Computed values

formula	case	functional	remark	result
a single Ni adatom at a close-packed step of Nb(110)	-	RPBE	the same calculation in r2SCAN+rVV10 missed its lab check on metal adatoms; the slab's magnetism may be an artefact	adatom adsorption energy at the lower step edge, referenced to the isolated atom (negative if bound) -4.564 eV
aqueous cleavage of the Si-N bond of Si(SiH3)2(NH2)-NHSiH3 (a cluster model of silicon-rich nitride) by water	neat H₂O, associative path, 3 added explicit H₂O	PBE0-D3(BJ)/SMD//B3LYP-D4	this method missed its lab check; the change with temperature is unreliable; ωB97M-V's Si-N barriers are far below those from measured etch rates	per-bond log10 TST rate (rate in s⁻¹) in water alone at T = 80 °C 1.0; per-bond log10 TST rate (rate in s⁻¹) in water alone at T = 160 °C 1.5
hydroxylated monoclinic HfO2 (-111) facet with 2.3 terminal OH and 2.3 μ-OH groups per nm²	Br atom (bonded to Si, and to Hf of the surface; one of 2 alike) of intact adsorbed SiBr4, coverage = 0.76/nm2	r²SCAN on r²SCAN+rVV10 geometries	partly dissociated, with a bond stretched by over 18%; at best metastable, as a reacted form is lower	ground-state Bader charge of Br -0.62 e; Bader charge of Br with the core hole (hole charge included) 0.04 e; adsorbate Bader electron gain in the core-hole state (overstates charge transfer) 0.22; range of initial-state Br 3d5/2 core-level shifts among like atoms (max − min) 0.08 eV
lone W adatom on 3% biaxially compressed Cu(111)	-	transition-state theory on r²SCAN+rVV10	not checked against measurements; only a scale, as the barrier is under 3 kT	single-path hopping rate in the most favourable direction at 25 °C 4.5e+11 s⁻¹; single-path hopping rate in the most favourable direction at 100 °C 5.4e+11 s⁻¹; single-path hopping rate in the most favourable direction at 250 °C 6.7e+11 s⁻¹; single-path hopping rate in the most favourable direction at 400 °C 7.6e+11 s⁻¹